Task: estimate the PBEsol result for Ta ad-cluster of 3 atoms on Rh(111) (lowest-energy flat-lying configuration).
Answer: shortest Ta-Ta distance within the cluster 3.05 Å, shortest distance to a surface Rh atom 2.33 Å, net Bader charge on the cluster 2.43 e, net Hirshfeld spin moment on the cluster 0.0 μB and adhesion energy against the free cluster frozen in this shape (positive if bound) 17.88 eV